An ordered monolayer of the carboxylic acid C19H38O2 (R-COOH → RCOO* + ½ H2, R = octadecyl) on bare Cu(110) surface (grafting density 3.72 molecules/nm², 1 per simulation cell) was studied in optB88-vdW on rev-vdW-DF2 geometries (remark: not checked against measurements; noisy by about 0.05 eV), where its bare-substrate work function equals 4.76 eV.

Within optB88-vdW on rev-vdW-DF2 geometries, an ordered monolayer of the alcohol C10H5F17O (R-OH → RO* + ½ H2, R = 1H,1H,2H,2H-perfluorodecyl) on bare Ta(110) surface (grafting density 3.26 molecules/nm², 1 per simulation cell) (remark: not checked against measurements; noisy by about 0.05 eV) is found to have a bare-substrate work function of 4.98 eV.

Within BEEF-vdW on rev-vdW-DF2 geometries, an ordered monolayer of the carboxylic acid C5H10O2 (R-COOH → RCOO* + ½ H2, R = butyl) on bare (0001) surface of θ-TaN ending in an Ta layer (grafting density 4.48 molecules/nm², 1 per simulation cell) (remark: not checked against measurements) is found to have a bare-substrate work function of 5.26 eV.

An ordered monolayer of the thiol C10H5F17S (R-SH → RS* + ½ H2, R = 1H,1H,2H,2H-perfluorodecyl) on unmodified TiC (100) surface (grafting density 3.06 molecules/nm², 2 per simulation cell) was studied in optB88-vdW on rev-vdW-DF2 geometries (remark: not checked against measurements; noisy by about 0.05 eV), where its bare-substrate work function equals 4.70 eV.

Within optB88-vdW on rev-vdW-DF2 geometries, an ordered monolayer of the sulfonic acid C12H26O3S (R-SO3H → RSO3* + ½ H2, R = dodecyl) on bare Al(111) surface (grafting density 4.84 molecules/nm², 1 per simulation cell) (remark: not checked against measurements; noisy by about 0.05 eV) is found to have a bare-substrate work function of 4.26 eV.

An ordered monolayer of the sulfonic acid C10H5F17O3S (R-SO3H → RSO3* + ½ H2, R = 1H,1H,2H,2H-perfluorodecyl) on bare Ru(0001) surface (grafting density 3.17 molecules/nm², 2 per simulation cell) was studied in optB88-vdW on rev-vdW-DF2 geometries (remark: not checked against measurements; noisy by about 0.05 eV), where its bare-substrate work function equals 5.32 eV.

An ordered monolayer of the phosphonic acid C11H25O4P (R-PO(OH)2 → RPO3H* + ½ H2, R = 11-hydroxyundecyl) on bare Au(111) surface (grafting density 3.43 molecules/nm², 1 per simulation cell) was studied in optB88-vdW on rev-vdW-DF2 geometries (remark: not checked against measurements; noisy by about 0.05 eV; without the herringbone reconstruction), where its bare-substrate work function equals 5.48 eV.

Within r²SCAN+rVV10 on rev-vdW-DF2 geometries, an ordered monolayer of the sulfonic acid C18H38O3S (R-SO3H → RSO3* + ½ H2, R = octadecyl) on bare Ir(111) surface (grafting density 5.24 molecules/nm², 1 per simulation cell) (remark: not checked against measurements) is found to have a bare-substrate work function of 5.64 eV.

An ordered monolayer of the phosphonic acid C6H7O3P (R-PO(OH)2 → RPO3H* + ½ H2, R = phenyl) on bare WC(0001), ending in W (grafting density 3.9 molecules/nm², 2 per simulation cell) was studied in optB88-vdW on rev-vdW-DF2 geometries (remark: not checked against measurements; noisy by about 0.05 eV), where its bare-substrate work function equals 5.10 eV.

An ordered monolayer of the phosphonic acid C6H7O3P (R-PO(OH)2 → RPO3* + H2, R = phenyl) on unmodified NiAl (110) surface (grafting density 3.46 molecules/nm², 2 per simulation cell) was studied in BEEF-vdW on rev-vdW-DF2 geometries (remark: not checked against measurements), where its bare-substrate work function equals 4.91 eV.

Within r²SCAN+rVV10 on rev-vdW-DF2 geometries, an ordered monolayer of the thiol C12H26S (R-SH → RS* + ½ H2, R = dodecyl) on bare (001) face of tetragonal W2N adopting the β-Mo2N structure (grafting density 5.46 molecules/nm², 1 per simulation cell) (remark: not checked against measurements) is found to have a bare-substrate work function of 3.92 eV.

An ordered monolayer of the carboxylic acid C13H26O2 (R-COOH → RCOO* + H*, R = dodecyl, H* on a surface anion) on unmodified RuO2 (110) surface (grafting density 5.1 molecules/nm², 2 per simulation cell) was studied in rev-vdW-DF2 (remark: not checked against measurements; r2SCAN+rVV10's magnetism here may be an artefact), where its bare-substrate work function equals 5.69 eV.